## AsNa₃Sb₂Sr₃ (space group P-62m), pressurized to 3 GPa
PET-OMat-S (machine-learned potential) results
lowest optical phonon at the zone centre (negative if imaginary): 88.43 cm⁻¹

## CMgZr₃ (space group Pm-3m)
LDA results
lowest optical phonon at the zone centre (negative if imaginary): 173.8 cm⁻¹

## GeMnN₂ (space group P6₃/mmc)
HSE results
remark: doubtful
lowest optical phonon at the zone centre (negative if imaginary): 60.22 cm⁻¹

## TiNi4Ga (space group Cmmm)
SevenNet-0 (machine-learned potential) results
lowest optical phonon at the zone centre (negative if imaginary): -101.2 cm⁻¹